Calculated properties

## ordered In₀.₅Ga₀.₁₂₅Al₀.₃₇₅P (space group Cm), neutral antisite P on the In sublattice (P_{In}) (site 2 of 3), supercell size: 32 atoms, reference: pure elements
r²SCAN+rVV10 results
defect formation energy: 2.51 eV

## Sc₂RuAl₃ (space group P6₃/mmc), (10-10) slab, film thickness 13.7 Å
mBEEF results
remark: doubtful: it includes the strain energy of another functional's geometry
E_surf: 1.45 J m-2

## platinum, (111) slab, ~9 Å thick, outermost Pt replaced by Co
PBEsol+DMFT results
maximum PM-phase persistent d-shell moment: 1.928 μ_B
largest instantaneous d-shell magnetic moment: 2.001 μ_B

## Au₃Ag₂Sn₂ (space group C2/m), (001) slab, film thickness 12.7 Å
DFT-PBEsol results
E_surf: 0.83 J m-2

## ordered In₀.₁₂₅Ga₀.₈₇₅Sb (space group Pmm2), neutral antisite Ga on the Sb sublattice (Ga_{Sb}) (site 2 of 6), supercell size: 32 atoms, reference: pure elements
MACE-MPA-0+D3(BJ) (machine-learned potential) results
defect formation energy: 0.73 eV

## Sc₄Cu₃Ag₃ (space group Amm2)
DFT (LDA) results
density of states within about 0.4 eV of the Fermi energy: 0.664 states/eV per atom
mixing enthalpy with respect to I4/mmm Sc₂Ag₃ and I4/mmm Sc₂Cu₃: 24.56 meV atom⁻¹

## ordered Sc₀.₂₅In₀.₂₅Al₀.₅N (space group C2/m), Pb incorporated on the Al sublattice (Pb_{Al}), 1 out of 8
r²SCAN+rVV10 results
theoretical largest gap near EF: 1.623 eV
theoretical energy gap between occupied and unoccupied states: 0.073 eV

## Nb₂TiMoC₄ (space group I-4m2), (100) slab, film thickness 11.0 Å
DFT-PBEsol results
E_surf: 1.61 J m-2

## Ti₃Ru (space group Cmcm), (010) slab, film thickness 4.4 Å
DFT-PBEsol results
theoretical bandgap energy: 0.00 eV

## Sc₃Rh₂ (space group P-3m1)
DFT-PBEsol results
lowest optical phonon frequency at Γ (imaginary shown as negative): 129.3 1/cm

## ordered Ga₀.₅Al₀.₅N (space group P3m1), Si incorporated on the N sublattice (Si_{N}) (site 7 of 8), 4.17% Si-doped
DFT-PBEsol results
remark: doubtful: the moment doesn't fit the electron count, so bands are partly filled on this k-mesh
total spin magnetic moment of the cell: 0.750 μ_B
highest spin moment of any atom: 0.137 μ_B

## MgNbZn2 (space group P4/mmm), neutral Mg-on-Nb antisite, 32-atom cell
DFT-r2SCAN results
mean outward NN displacement Δr around the defect: -0.005 Å
maximum change in position of a host atom: 0.025 Å